* potassium hydrosulfide [P2_1/m, No. 11]: AM05 frequency of the lowest Γ-point optical mode (negative values denote imaginary frequencies) 51.84 cm-1
* InAg3Sr2 [Cm, No. 8]: HSE frequency of the lowest Γ-point optical mode (negative values denote imaginary frequencies) 57.52 cm-1
* Al2Ru3Nb [Cmmm, No. 65]: GGA-PBEsol frequency of the lowest Γ-point optical mode (negative values denote imaginary frequencies) 124.9 cm-1, electron-phonon coupling strength λ 0.177, electron MFP at 300 K 18.32 nm
* TeAsBr [P3m1, No. 156]: r2SCAN+D3(BJ) frequency of the lowest Γ-point optical mode (negative values denote imaginary frequencies) 72.88 cm-1